DFT results

Mo2O14Ta2W (Pmn21)
functional: r2SCAN+rVV10
bulk modulus B_0: 164 GPa

Al4CoGaZr (P4/mmm)
functional: r2SCAN meta-GGA
mass density: 4.91 g/cm³
energy relative to competing phases: 4 meV atom⁻¹
cohesive energy per atom: 4.44 eV per atom
density of states at the Fermi level: 0.27 per eV per atom

Al3Pm(0001) (P63/mmc)
functional: r2SCAN meta-GGA
γ_surf: 1.39 J m-2

CeO4Th(10-17) (R-3m)
functional: r2SCAN meta-GGA
γ_surf: 1.02 J m-2

Ga2O7Si2 (C2/m)
functional: r2SCAN meta-GGA
magnetic moment per atom: 0.00 μ_B/atom

Mg2Sc2O5 (Pbam)
functional: HSE06 hybrid DFT
calculated minimum direct energy gap: 3.75 eV

Mo2N4Sc(501) (Pnnm)
functional: r2SCAN meta-GGA
γ_surf: 1.63 J m-2

Br32Li8OsSn11 (C2/m)
functional: HSEsol
mass density: 4.28 g/cm³

Al2B6Ni20V (F-43m)
functional: r2SCAN meta-GGA
mass density: 8.00 g/cm³
cohesive energy per atom: 5.26 eV per atom
density of states at the Fermi level: 0.542 per eV per atom

Br18Cs6InPb5 (P-1)
functional: r2SCAN+rVV10
formation energy from the elements: -1.46 eV per atom

C20CuHf8S16Ti24 (P3m1)
functional: r2SCAN meta-GGA
volume per atom: 13.3 Å3/atom

HNb4Re2V2 (Imm2), spin-unpolarized
functional: r2SCAN meta-GGA
volume per atom: 14.6 Å3/atom

Sc7Ga(AsO4)8 (P-4m2), (114) surface
functional: r2SCAN meta-GGA
γ_surf: 1.53 J m-2

L21 Mn2SiTi
functional: the study of a magnetic slab (r2SCAN)
surface enhancement of the magnetic moment of the most magnetic element: 0.92 μB

TaIr3Pd2 (P4mm)
functional: r2SCAN meta-GGA
magnetic moment per atom: 0.00 μ_B/atom

Dy3CdO2(BH4)2Br4F (P3)
functional: HSE06 hybrid DFT
remark: 4f levels left out
calculated minimum direct energy gap: 5.18 eV

InO4V-I
functional: r2SCAN+rVV10
mass density: 4.64 g/cm³
energy relative to competing phases: 27 meV atom⁻¹
cohesive energy per atom: 5.43 eV per atom
expt.: InO4V (phase not stated): density 4.61 g/cm³ (crystalline phase)

B2O5Sn (P21/c)
functional: HSE06 hybrid DFT
calculated minimum direct energy gap: 3.82 eV

Hf3BN2 (Immm), (010) surface
functional: the study of adsorption in BEEF-vdW (on RPBE's structures)
BEEF-vdW ensemble standard deviation of the CO adsorption energy: 0.25 eV

Y4GaSe3 (Pm-3m), (100) surface
functional: r2SCAN meta-GGA
γ_surf: 0.69 J m-2

BeCa3O32V12 (P1)
functional: r2SCAN+U
formation energy from the elements: -2.55 eV per atom

Cs2CuNbOTe3 (P21/c)
functional: r2SCAN meta-GGA
mass density: 4.61 g/cm³
energy relative to competing phases: 39 meV atom⁻¹
cohesive energy per atom: 3.86 eV per atom

Pt7Rh2Sc3 (P4/mmm)
functional: r2SCAN meta-GGA
elastic shear modulus: 104 GPa
Young's modulus E: 269 GPa

Co5Si3 (P63/mcm)
functional: r2SCAN meta-GGA
largest atom-resolved magnetic moment: 1.06 μB
μ_0M: 0.63 T
spin polarization ratio at the Fermi energy (absolute value): 53 %
energetic preference for ferromagnetism over the lowest-lying alternative ordering: 31 meV per magnetic atom